DFT results

Compound & Symmetry & System & Method & Remark & Result \\
\hline
tetragonal rutile tin dioxide & - & C_{O}, net spin 0 μB at charge 0 and 1 μB at charge -1 & DD-r2SCAN + one-dimensional multiphonon theory with HSE06 coupling & one charge is never the lowest (negative U); a lower electronic state was found; other routes probably dominate; such values missed their lab check badly, and real capture can be far faster & direct multiphonon electron capture cross-section at 300 K, charge state 0 3.7e-20 cm²; direct multiphonon-emission cross section for valence-band hole capture at 300 K, q = -1 1.4e-21 cm² \\
cubic yttria & - & Co_{Y}, on the Y site with 6 O neighbours at a mean 2.28 Å, net spin 6 μB at charge +2 and 5 μB at charge +1, in a metastable form at charge +1 & HISS + one-dimensional multiphonon theory with HSE06 coupling & the same atoms are lower as another defect; the spin is unsure; a lower electronic state was found; the host also self-traps holes; such values missed their lab check badly, and real capture can be far faster & direct multiphonon-emission cross section for valence-band hole capture at 300 K, q = +1 7.3e-19 cm² \\
c-indium(III) oxide & - & Te_{O}, net spin 0 μB at charge +2 and 1 μB at charge +1 & DD-r2SCAN + one-dimensional multiphonon theory with HSE06 coupling & one charge is never the lowest (negative U); from an extrapolated curve; other routes probably dominate; such values missed their lab check badly, and real capture can be far faster & direct multiphonon electron capture cross-section at 300 K, charge state +2 2.1e-15 cm² \\
HfZrO4 & Pc & Y on Zr's site, net spin 1 μB at charge 0 and 0 μB at charge -1 & HSE06 + one-dimensional multiphonon theory & the same atoms are lower as another defect; the host also self-traps holes; from an extrapolated curve; near or past the s-wave limit, so it only shows fast capture; such values missed their lab check badly, and real capture can be far faster & direct multiphonon-emission cross section for valence-band hole capture at 300 K, q = -1 1.1e-13 cm²; direct multiphonon-emission cross section for valence-band hole capture at 150 K, q = -1 1.7e-13 cm²; direct multiphonon-emission cross section for valence-band hole capture at 450 K, q = -1 8.5e-14 cm²; C_p (300 K, direct multiphonon capture, defect charge q = -1 before capture) 8.2e-07 cm³/s; activation energy of the hole capture cross section near 300 K for charge state -1 -0.02 eV \\
alpha-Al2O3 & R-3c & Ta on Al's site, net spin 2 μB at charge 0 and 3 μB at charge -1 & HSE06 + one-dimensional multiphonon theory & such values missed their lab check badly, and real capture can be far faster & direct multiphonon electron capture cross-section at 300 K, charge state 0 1.7e-15 cm²; direct multiphonon electron capture cross-section at 150 K, charge state 0 2.3e-15 cm²; direct multiphonon electron capture cross-section at 450 K, charge state 0 1.4e-15 cm²; nonradiative electron capture coefficient at 300 K, direct multiphonon emission, for a center initially in charge state 0 3.1e-08 cm³/s; E_a of the electron capture cross section around 300 K, defect initially in charge state 0 -0.01 eV \\
rutile (titanium dioxide) & - & Au_{Ti}, net spin 0 μB at charge -1 and 1 μB at charge -2 & HISS + one-dimensional multiphonon theory with HSE06 coupling & depends on the cell's size; a lower state was found; from an extrapolated curve; such values missed their lab check badly, and real capture can be far faster & direct multiphonon electron capture cross-section at 300 K, charge state -1 9.7e-15 cm² \\
diamond-cubic germanium & #227 & Bi_{Ge}–C_{Ge} pair, net spin 1 μB at charge 0 and 0 μB at charge -1 & r2SCAN + one-dimensional multiphonon theory with HSE06 coupling & one charge would lose its carrier to a band; such values missed their lab check badly, and real capture can be far faster & direct multiphonon electron capture cross-section at 300 K, charge state 0 8.8e-15 cm² \\
rock-salt magnesium oxide & - & C_{O}, net spin 1 μB at charge -1 and 0 μB at charge -2 & HSE06 + one-dimensional multiphonon theory & the carrier changes its orbital on the way; other routes probably dominate; depends on where the coupling is taken; such values missed their lab check badly, and real capture can be far faster & direct multiphonon electron capture cross-section at 300 K, charge state -1 1.9e-23 cm²; direct multiphonon electron capture cross-section at 150 K, charge state -1 4.4e-24 cm²; direct multiphonon electron capture cross-section at 450 K, charge state -1 4.3e-23 cm²; nonradiative electron capture coefficient at 300 K, direct multiphonon emission, for a center initially in charge state -1 3.8e-16 cm³/s; E_a of the electron capture cross section around 300 K, defect initially in charge state -1 0.05 eV \\